MgHgSi2As4 (I-4), temperature: 300, grain: 50, mass of: Hg, mass: 24.3 by Boltzmann equation in r2SCAN, with Hg's mass set to 24.3 => direction-averaged κ_L (50 nm grains, 300 K, r²SCAN phonon BTE, one element's mass changed) 3.56 W m-1 K-1